## Y2ZnO4 (C2/m), (311) surface, ending in ZnO (out of Y2ZnO4) over Y2O3 (out of Y2ZnO4) and Y2ZnO4, from the bulk band edges
HSE06 results
electron affinity (EA): 2.01 eV

## CdI2-type TiTe₂, dilute Se impurity
r²SCAN+rVV10 results
remark: it replaces Te
solution energy at the solubility limit: 0.07 eV
ΔV on adding the solute: -2.6 Å³ per solute atom

## omeiite (OsAs₂) (No. 58), (101) facet, terminated by As over Os, from the bulk band edges
r2SCAN results
ionization potential: 5.03 eV

## Sr6SnO8 (Fm-3m), Sn on Sr's site, in the growth that favours it most
r²SCAN with HSE06 band edges results
remark: further charges may be stable
formation energy in the +2 charge state with the Fermi level at the valence band maximum: -3.83 eV
formation energy in the +1 charge state with the Fermi level at the valence band maximum: -0.79 eV
formation energy in the 0 charge state with the Fermi level at the valence band maximum: 1.39 eV